Computed values

* a-SiO2 (4.1 OH/nm²), band of the Ru-C stretch of CH bonded to two C and Ru (the higher in wavenumber of 2 such; 2 modes per cell) at the reacting site before the step O-H* + O-Ru(EtCp)* → (O)2Ru* + EtCpH (earlier: Ru(EtCp)(dmpd) binds at O-H and loses dmpd as Hdmpd; dmpd = 2,4-dimethylpentadienyl), simulation cell of 1.5 nm²: r²SCAN+rVV10 (remark: one small patch, and a learned potential made the glass; less sure, as it couples to atoms that were held) proportion of the band due to the named motion 42 %